At the r²SCAN level, rhombohedral MgHfH4 (R-3m) shows an enthalpy of formation of -0.4 eV atom⁻¹.

At the r²SCAN+D4 level, trigonal ScNb2N2 (P-3m1) shows an enthalpy of formation of -1.5 eV atom⁻¹.

At the r²SCAN level, hexagonal Mn3Sn shows an enthalpy of formation of 0.0 eV atom⁻¹.

At the HSE06 level, CdZn4O5 (P-4m2) shows an enthalpy of formation of -1.4 eV atom⁻¹.

At the rev-vdW-DF2 level, orthorhombic InSbSe (Pnma) shows an enthalpy of formation of -0.3 eV atom⁻¹.

According to r²SCAN, keatite (SiO2) (P4_32_12) has an enthalpy of formation of -3.0 eV atom⁻¹. As measured, SiO2 (phase not stated) has a formation enthalpy of -910.9 kJ/mol (298.15 K, solid).

At the r²SCAN+rVV10 level, orthorhombic PbPoO3 (Pna2_1) shows an enthalpy of formation of -1.2 eV atom⁻¹.

At the PBEsol level, cubic Sc3HfN4 (Pm-3m) shows an enthalpy of formation of -2.1 eV atom⁻¹.

At the r²SCAN level, monoclinic LiCuF4 (P2_1/c) shows an enthalpy of formation of -2.2 eV atom⁻¹.

At the r²SCAN+rVV10 level, orthorhombic NaSbO2 (Pca2_1) shows an enthalpy of formation of -1.7 eV atom⁻¹.

According to r²SCAN, Ba2C6F3 (P-3m1) has an enthalpy of formation of -1.7 eV atom⁻¹.

According to PBEsol, HfNb3C4 (P-3m1) has an enthalpy of formation of -0.7 eV atom⁻¹.